DFT results

compound & system & theory & remark & SAM formation energy per molecule vs the unfunctionalized surface and gas-phase precursor (negative if exothermic) [eV] & bare-substrate work function [eV] \\
\hline
clean copper (111) surface & ordered monolayer of the carboxylic acid C12H24O2 (R-COOH → RCOO* + ½ H2, R = undecyl), 5.21 × 10¹⁴ molecules/cm², 2 per cell & BEEF-vdW on rev-vdW-DF2 geometries & not checked against measurements & -1.01 & 4.99 \\